Simulation summary

| Crystal | System | Method | Remark | (+1/0) charge transition level above the a-SiO2 VBM [eV] | Trap depth below the conduction band of amorphous SiO2, +1/0 transition [eV] |
|---|---|---|---|---|---|
| an O vacancy near the interface of nitrided SiO2 on 4H-SiC(11-20) | 0.6 Å into the amorphous SiO2 from interface 1, at a site bonded to 2 Si | HSE06 | one site in one model; a metastable level; this method missed its lab check | 2.69 | 4.78 |